DFT results

ordered Cd$_{0.5}$Hg$_{0.25}$Zn$_{0.25}$Se [#38] | evGW0@r2SCAN | calculated widest gap near the Fermi level 0.788 eV | calculated gap between filled and empty levels 0.788 eV
ZnBaTe2O7 [Ama2] | hybrid DFT (HSE06) | calculated widest gap near the Fermi level 3.472 eV | calculated gap between filled and empty levels 3.472 eV
SrTa$_{4}$O$_{11}$ [#182], zirconium-for-tantalum substitution (Zr$_{\mathrm{Ta}}$) (site 2 of 2), 1 in 8 | DFT (PBEsol) | calculated widest gap near the Fermi level 3.594 eV | calculated gap between filled and empty levels 0.000 eV
SrB$_{2}$MnO$_{6}$ [#148], neutral vacant boron site (Va$_{\mathrm{B}}$), 40-atom cell | GW (G₀W₀@HSE06) (remark: doubtful) | calculated widest gap near the Fermi level 2.865 eV | calculated gap between filled and empty levels 2.865 eV
chalcopyrite CdSnAs$_{2}$, molybdenum-for-tin substitution (Mo$_{\mathrm{Sn}}$), 1 in 8 | PBE0 | calculated widest gap near the Fermi level 1.170 eV | calculated gap between filled and empty levels 1.170 eV | net spin moment of the cell 2 μB | largest spin moment on one atom 1.488 μB; vs experiment: undoped CdSnAs2 (chalcopyrite, I-42d): band gap = 0.26 eV (298 K)
normal spinel MgAl$_{2}$O$_{4}$, copper-for-magnesium substitution (Cu$_{\mathrm{Mg}}$), 25% Cu | HSE06+SOC (remark: doubtful: the cells may differ in a second way, such as a distortion that only some of them made, so their differences needn't come from the stated change) | calculated widest gap near the Fermi level 3.188 eV | calculated gap between filled and empty levels 3.188 eV
Lu$_{2}$GeSiO$_{7}$ [#8], neutral vacant oxygen site (Va$_{\mathrm{O}}$) (site 3 of 5), 33-atom cell | hybrid DFT (HSE06) | calculated widest gap near the Fermi level 5.321 eV | calculated gap between filled and empty levels 5.321 eV
SnGe3S2Te2 [Pm] | DFT-LDA | calculated widest gap near the Fermi level 0.291 eV | calculated gap between filled and empty levels 0.291 eV
stannite-type Cu$_{2}$CdSnTe$_{4}$, mercury-for-cadmium substitution (Hg$_{\mathrm{Cd}}$), 1 in 4 | HISS | calculated widest gap near the Fermi level 0.816 eV | calculated gap between filled and empty levels 0.816 eV
ordered Mg$_{0.5}$Cd$_{0.25}$Hg$_{0.25}$Te [#38], neutral interstitial lithium atom (Li$_{\mathrm{i}}$), 32-atom cell | hybrid DFT (HSE06) | calculated widest gap near the Fermi level 1.495 eV | calculated gap between filled and empty levels 0.000 eV
KBaSb [#157], tin-for-antimony substitution (Sn$_{\mathrm{Sb}}$) (next to 3 Ba and 6 K), 1 in 18 | DD-r2SCANH | calculated widest gap near the Fermi level 1.390 eV | calculated gap between filled and empty levels 1.390 eV | net spin moment of the cell 1 μB | largest spin moment on one atom 0.517 μB
InGa$_{2}$As$_{3}$ [#115], neutral indium on the gallium site (In$_{\mathrm{Ga}}$) (site 2 of 3), 24-atom cell | MS-B86bl | calculated widest gap near the Fermi level 0.246 eV | calculated gap between filled and empty levels 0.246 eV